Al6BAs7 (space group R3m) by PBEsol → elastic constant C13 41.11 GPa, elastic constant C33 160.1 GPa, elastic constant C44 36.62 GPa, Poisson's ratio (Hill average) 0.271, Vickers hardness (empirical estimate) 6.196 GPa, longitudinal speed of sound in a polycrystal 5.835 km/s
CsTaTeO6 (space group P312, no. 149) by PBEsol → elastic constant C13 17.63 GPa, elastic constant C33 44.77 GPa, elastic constant C44 11.73 GPa, Poisson's ratio (Hill average) 0.318, longitudinal speed of sound in a polycrystal 3.840 km/s, transverse speed of sound in a polycrystal 1.985 km/s